Y3Pt3In2Sn in Amm2 / r2SCAN meta-GGA / number of 5p electrons per indium atom in filled states: 2.3 / centre of gravity of the occupied In 5p states with respect to the Fermi energy: -2.70 eV / number of 5s electrons per tin atom in filled states: 1.3 / centre of gravity of the occupied Sn 5s states with respect to the Fermi energy: -7.95 eV / number of 5p electrons per tin atom in filled states: 2.9 / centre of gravity of the occupied Sn 5p states with respect to the Fermi energy: -3.12 eV
Rb4NaAt5 in No. 166 / r2SCAN+rVV10 / number of 4p electrons per rubidium atom in filled states: 6.0 / rubidium 4p band centre (filled states only, valence band top at zero): -9.90 eV / number of 6p electrons per astatine atom in filled states: 5.7 / astatine 6p band centre (filled states only, valence band top at zero): -0.63 eV
CrTeSe in No. 156 / r2SCAN+rVV10 / number of 3d electrons per chromium atom in filled states: 4.9 / centre of gravity of the occupied Cr 3d states with respect to the Fermi energy: -1.99 eV / number of 5s electrons per tellurium atom in filled states: 1.9 / centre of gravity of the occupied Te 5s states with respect to the Fermi energy: -10.92 eV / number of 5p electrons per tellurium atom in filled states: 4.2 / centre of gravity of the occupied Te 5p states with respect to the Fermi energy: -2.48 eV
Ag2Cr2GeS6 in C2/m / r2SCAN meta-GGA / number of 4p electrons per germanium atom in filled states: 2.2 / number of 3p electrons per sulfur atom in filled states: 4.7 / sulfur 3p band centre (filled states only, valence band top at zero): -2.82 eV
Hf2AuAl3 in R-3m / r2SCAN meta-GGA / number of 5d electrons per hafnium atom in filled states: 3.2 / centre of gravity of the occupied Hf 5d states with respect to the Fermi energy: -1.82 eV / number of 5d electrons per gold atom in filled states: 9.5 / centre of gravity of the occupied Au 5d states with respect to the Fermi energy: -6.06 eV / number of 3p electrons per aluminum atom in filled states: 2.4 / centre of gravity of the occupied Al 3p states with respect to the Fermi energy: -3.76 eV
Zr3FeIr2ZnAl2 in No. 38 / r2SCAN meta-GGA / number of 3d electrons per zinc atom in filled states: 9.9 / centre of gravity of the occupied Zn 3d states with respect to the Fermi energy: -7.19 eV / number of 3p electrons per aluminum atom in filled states: 2.4 / centre of gravity of the occupied Al 3p states with respect to the Fermi energy: -3.00 eV
Ra2ZnP2 in No. 72 / r2SCAN+rVV10 / number of 3d electrons per zinc atom in filled states: 10 / zinc 3d band centre (filled states only, valence band top at zero): -6.88 eV / number of 3p electrons per phosphorus atom in filled states: 4.9 / phosphorus 3p band centre (filled states only, valence band top at zero): -1.62 eV
Fr2NaNpCl6 in No. 225 / r2SCAN+U / number of 6d electrons per neptunium atom in filled states: 1.7 / number of 5f electrons per neptunium atom in filled states: 4.2 / neptunium 5f band centre (filled states only, valence band top at zero): -0.32 eV / number of 3p electrons per chlorine atom in filled states: 5.6 / chlorine 3p band centre (filled states only, valence band top at zero): -3.18 eV
C8H6O5Pb in No. 14 / r2SCAN+rVV10 / number of 6s electrons per lead atom in filled states: 1.9 / lead 6s band centre (filled states only, valence band top at zero): -4.76 eV / number of 6p electrons per lead atom in filled states: 0.9 / lead 6p band centre (filled states only, valence band top at zero): -3.39 eV / number of 1s electrons per hydrogen atom in filled states: 0.6 / hydrogen 1s band centre (filled states only, valence band top at zero): -5.50 eV
Li2RhH4 in No. 139 / r2SCAN meta-GGA / number of 4d electrons per rhodium atom in filled states: 8.5 / centre of gravity of the occupied Rh 4d states with respect to the Fermi energy: -3.39 eV / number of 1s electrons per hydrogen atom in filled states: 1.3 / centre of gravity of the occupied H 1s states with respect to the Fermi energy: -5.58 eV
Hf2Pt2Sn in No. 127 / r2SCAN meta-GGA / number of 5d electrons per hafnium atom in filled states: 3.0 / centre of gravity of the occupied Hf 5d states with respect to the Fermi energy: -3.38 eV / number of 5d electrons per platinum atom in filled states: 8.9 / centre of gravity of the occupied Pt 5d states with respect to the Fermi energy: -4.35 eV / number of 5s electrons per tin atom in filled states: 1.4 / centre of gravity of the occupied Sn 5s states with respect to the Fermi energy: -8.20 eV
CaFeV(P2O7)2 in No. 1 / r2SCAN+U / number of 3d electrons per iron atom in filled states: 5.6 / iron 3d band centre (filled states only, valence band top at zero): -7.07 eV / number of 3d electrons per vanadium atom in filled states: 3.0 / vanadium 3d band centre (filled states only, valence band top at zero): -2.20 eV / number of 3p electrons per phosphorus atom in filled states: 1.1 / phosphorus 3p band centre (filled states only, valence band top at zero): -6.74 eV